crystal & space group & method & volume [Å^3/atom] \\
\hline
tetragonal Pd$_{4}$Hg$_{5}$Te & P-4m2, No. 115 & r2SCAN+rVV10 & 20.2 \\
hexagonal FeBi & P6$_{3}$/mmc, No. 194 & r2SCAN+rVV10 & 21.1 \\